DFT results

At the r²SCAN level, orthorhombic ZrPt₂Zn (space group Pmmn) shows an average volume per atom of 16.2 Å³ per atom.
According to r²SCAN, tetragonal Pd₆AuZn (space group P4/mmm) has a volume-normalised absorption cross-section of a small spherical particle in water over 400–700 nm of 19 μm²/μm³ and a volume-normalised absorption cross-section of a small spherical particle in water over 700–1350 nm of 4.1 μm²/μm³.
According to r²SCAN, monoclinic VFe₂Pt₂ (space group C2/m) has an elastic stiffness constant C46 of -1.7 GPa.
According to r2SCAN+rVV10, rhombohedral Pb₇SeBr₁₂ (space group R-3) has an average volume per atom of 36.6 Å³ per atom.
According to r²SCAN, tetragonal BaYMg₂ (space group P4/mmm) has an Im ε_inter at ħω = 3 eV of 7.1 and an Im ε_inter at ħω = 5 eV of 3.8.
At the r2SCAN+rVV10 level, monoclinic SrMgBr₄ (space group P2/m) shows an energy above the convex hull of 76 meV atom⁻¹, a cohesive energy of 3.61 eV/atom and a crystal density of 3.80 g cm⁻³.
According to r²SCAN, rhombohedral Ti₈CN₄ (space group R-3m) has an average interband dielectric loss factor ε″ over the 800–2500 nm band of 35.
At the r²SCAN level, 9R-barium iridate (space group R-3m) shows a PDOS(E_F) of barium 5d orbitals per eV per atom of Ba of 0.061, a PDOS(E_F) of iridium 5d orbitals per eV per atom of Ir of 1.04 and a PDOS(E_F) of oxygen 2p orbitals per eV per atom of O of 0.27.